DFT results

Task: estimate the rVV10 result for a sheet of Cu2Sb2Se5 (C2/m) (1 layer).
Answer: DOS within ~0.2 eV of EF 0.592 states/eV per atom

Q: What does rMS-RPBEl give for the (0001) surface of Ti2Mo5 (R-3m) (19.1 Å film)?
A: The DOS within ~0.2 eV of EF is 0.879 states/eV per atom.

Task: estimate the r2SCAN+D3(BJ) result for Y2InN (Cmcm, No. 63).
Answer: DOS within ~0.2 eV of EF 0.668 states/eV per atom

Task: estimate the HSE06 result for the (001) surface plane of Ti4VN4 (I4/m, No. 87) (8.4 Å film).
Answer: DOS within ~0.2 eV of EF 0.315 states/eV per atom

Task: estimate the BEEF-vdW result for the (100) surface plane of V5GaAl2 (I4/mmm, No. 139) (3.7 Å film).
Answer: DOS within ~0.2 eV of EF 1.286 states/eV per atom

Task: estimate the r²SCAN result for the (101) surface of Ti4IrAu (P4/mmm) (11.6 Å film).
Answer: DOS within ~0.2 eV of EF 0.651 states/eV per atom

Task: estimate the HSE06 result for a slab model of the (101) surface of MoCr8 (about 8 Å thick ({310} on the underlying cubic axes)).
Answer: DOS within ~0.2 eV of EF 0.611 states/eV per atom

Task: estimate the HSE03+SOC result for a slab model of the (001) surface of ZrTaSi (about 7 Å thick (on the ordered crystal's own axes)).
Answer: DOS within ~0.2 eV of EF 0.534 states/eV per atom

Q: What does optPBE-vdW give for Nb6MoCr (I4/mmm)?
A: The DOS within ~0.2 eV of EF is 1.046 states/eV per atom.

Q: What does r²SCAN give for a sheet of NbWSSe3 (Pmn21) (4 layers)?
A: The DOS within ~0.2 eV of EF is 0.409 states/eV per atom.

Q: What does r2SCAN+rVV10 give for the (11-20) surface of FePt2Ni2 (R3m) (9.3 Å film)?
A: The DOS within ~0.2 eV of EF is 0.784 states/eV per atom, the spin polarisation of the electronic states near the Fermi level is -47.25 % and the highest spin magnetic moment among all atomic sites is 3.296 μ_B.

Task: estimate the TM result for NbMnRuIr (F-43m).
Answer: DOS within ~0.2 eV of EF 0.335 states/eV per atom, average electron speed at the Fermi level 4.116 10⁵ m/s, spin polarisation of the electronic states near the Fermi level 22.97 % and highest spin magnetic moment among all atomic sites 3.716 μ_B

Q: What does MS0 give for the (100) surface plane of SrCa4Ag2 (P21/m, No. 11) (7.7 Å film)?
A: The DOS within ~0.2 eV of EF is 0.758 states/eV per atom.

Task: estimate the r²SCAN result for the (001) surface of Ta3WRu2 (Imma) (20.1 Å film).
Answer: DOS within ~0.2 eV of EF 0.592 states/eV per atom

Task: estimate the BLYP result for the (100) surface plane of YPdBi2 (P4/nmm, No. 129) (9.2 Å film) (remark: doubtful).
Answer: DOS within ~0.2 eV of EF 0.524 states/eV per atom

Q: What does HSE06 give for the (101) surface plane of Hf3RhCo2 (P4/mmm, No. 123) (11.9 Å film)?
A: The DOS within ~0.2 eV of EF is 0.320 states/eV per atom, the spin polarisation of the electronic states near the Fermi level is 34.39 % and the highest spin magnetic moment among all atomic sites is 1.750 μ_B.

Task: estimate the r2SCAN+SOC result for the (110) surface plane of HfTiMoCu (P4mm, No. 99) (4.6 Å film).
Answer: DOS within ~0.2 eV of EF 0.979 states/eV per atom

Task: estimate the r²SCAN result for a slab model of the (110) surface of MgYPdAu (about 12 Å thick, with Zn for the outermost Au).
Answer: DOS within ~0.2 eV of EF 0.602 states/eV per atom

Q: What does TM give for the (100) surface plane of Pd3Se (Cmcm, No. 63) (7.7 Å film)?
A: The DOS within ~0.2 eV of EF is 0.597 states/eV per atom.

Task: estimate the LDA result for the (11-20) surface of Fe6Co (R-3) (15.7 Å film).
Answer: DOS within ~0.2 eV of EF 1.014 states/eV per atom, spin polarisation of the electronic states near the Fermi level 2.98 % and highest spin magnetic moment among all atomic sites 2.808 μ_B

Task: estimate the HISS result for the (100) surface plane of Sr4Sb2N (I4/mmm, No. 139) (10.0 Å film).
Answer: DOS within ~0.2 eV of EF 0.962 states/eV per atom

Q: What does TASK give for a slab model of the (100) surface of IrCu (about 11 Å thick ({111} on the underlying cubic axes), with Pt for the outermost Cu)?
A: The DOS within ~0.2 eV of EF is 1.039 states/eV per atom.

Task: estimate the r2SCAN+D3(BJ)+SOC result for Mg2Y3Au3In (Amm2).
Answer: DOS within ~0.2 eV of EF 0.615 states/eV per atom

Q: What does HSEsol give for the (001) surface plane of MgPd2As (Pnma, No. 62) (11.2 Å film)?
A: The DOS within ~0.2 eV of EF is 0.366 states/eV per atom.